DFT results

Mg-Pb-Bi compound MgPbBi<sub>2</sub> (P4/mmm, tetragonal), biaxially strained by -2.4% in the (001) plane; PBEsol; density of states within about 0.2 eV of the Fermi energy: 0.524 states/eV per atom; mean Fermi speed: 9.455 10⁵ m/s; average in-plane normal stress (+ tensile, − compressive): -1.286 GPa